compound; symmetry; system; functional; remark; result
I4Re6Se7; No. 161; V_Se center, 18b position, fractional coordinates 0.07, 0.37, 0.17; DD-RSH-CAM; -; "transition level above valence band (+1/0) 0.52 eV; transition level below conduction band (+1/0) 2.36 eV; transition level above valence band (0/-1) 2.42 eV; transition level below conduction band (0/-1) 0.46 eV"
lithium azide; No. 12; V_Li center, at the chemical potentials of the host's decomposition phases; r2SCAN with HSE06 band edges; -; "formation energy with Fermi level at valence band top (charge +1) -1.32 eV; formation energy with Fermi level at valence band top (charge 0) 1.97 eV; formation energy with Fermi level at valence band top (charge -1) 4.20 eV"
(100) AlGa2O6V surface; No. 15; terminated by Ga over O; r2SCAN+U; -; calculated gap at face 0.84 eV
BaAgInGe2; I-4m2; (001) surface, ending in half a plane of Ba over Ge; DFT-r2SCAN; -; surface energy 0.65 J/m2
hafnon (hafnium silicate); -; Cl_O center, growth conditions most conducive to defect formation; r2SCAN with HSE06 band edges; -; formation energy with Fermi level in mid gap 2.51 eV
BaGa2Ge2O8; No. 14; V_O center, 4e site (0.01, 0.08, 0.3); DFT-HSE06; further charges may be stable; "transition level above valence band (+2/0) 2.34 eV; transition level below conduction band (+2/0) 2.98 eV"
(31-42) B6O18RhSr6Y surface; No. 148; terminated by Sr (out of Sr2BO) over O, a half layer of O, a half layer of O, SrBO (out of Sr2BO) and SrB2O3; DFT-r2SCAN; -; calculated gap at face 1.32 eV
collinsite (Ca2Mg(PO4)2·2H2O); -; Li_Ca center; DFT-HSE06; further charges may be stable; "transition level above valence band (0/-1) 0.85 eV; transition level below conduction band (0/-1) 6.63 eV"